Calculated properties

Ag2SbSe3 (Pnma), (010) surface / the study of adsorption in HSE06+D4 (starting from r²SCAN+rVV10's structures) / H adsorption energy (HSE06+D4): -0.19 eV
In2SeSn (I-42d), (110) slab / the study of adsorption in HSE06+D4 (starting from r²SCAN+rVV10's structures) / H adsorption energy (HSE06+D4): 0.48 eV
BiNiSe (P2_13), (100) slab / the study of adsorption in HSE06+D4 (starting from r²SCAN's structures) / H adsorption energy (HSE06+D4): 0.06 eV / S adsorption energy (HSE06+D4): -0.12 eV / E_ads(H) − E_ads(S) (HSE06+D4): 0.18 eV
Ca2Ni3Si2 (Pmma), (001) surface / the study of adsorption in HSE06+D4 (starting from r²SCAN's structures) / H adsorption energy (HSE06+D4): -0.81 eV / adsorption energy E_ads of CO calculated using HSE06 with the D4 dispersion correction: -1.22 eV / E_ads(H) − E_ads(CO) (HSE06+D4): 0.42 eV
sodium cyanate (R3m), (11-20) slab / the study of adsorption in HSE06+D4 (starting from r²SCAN's structures) / H adsorption energy (HSE06+D4): 1.21 eV
stannite Cu2CdSiTe4 (I-42m), (001) surface / the study of adsorption in HSE06+D4 (starting from r²SCAN's structures) (remark: at this coverage) / H adsorption energy (HSE06+D4): 0.92 eV
Nb2Pt3 (Immm), (110) slab / the study of adsorption in HSE06+D4 (starting from r²SCAN's structures) / H adsorption energy (HSE06+D4): -1.00 eV / adsorption energy E_ads of CO calculated using HSE06 with the D4 dispersion correction: -2.45 eV / E_ads(H) − E_ads(CO) (HSE06+D4): 1.45 eV
CuIn2PSe2 (I-4m2), (001) surface / the study of adsorption in HSE06+D4 (starting from r²SCAN's structures) / H adsorption energy (HSE06+D4): 1.43 eV